Within r²SCAN on HSE06 geometries, B on Si's site next to interstitial C in diamond cubic Si (Fd-3m) (charge 0, spin 1/2, about C2v symmetry, nucleus: Si with 4 Si at 2.34 to 2.36 Å, 3.37 Å from the atom with the most spin, mean of 4 alike) (remark: the isotropic part lacks core polarization) is found to have a ²⁹Si isotropic hf coupling (Axx + Ayy + Azz)/3 of -31.4 MHz and a b(²⁹Si) (A∥ = a + 2b) of -3.05 MHz.